crystal; space group; case; functional; remark; E_b(solute–vacancy), with E_b > 0 for attraction [eV]
RuSi (ruthenium monosilicide); Pm-3m; vacancy-mediated migration of Ir, replacing silicon, with a silicon-site vacancy as its partner; optB86b-vdW on r2SCAN geometries; not checked against measurements; 0.15
RuTi; Pm-3m; vacancy-mediated migration of Cr, replacing ruthenium, with a ruthenium-site vacancy as its partner; RPBE on r2SCAN geometries; not checked against measurements; -0.09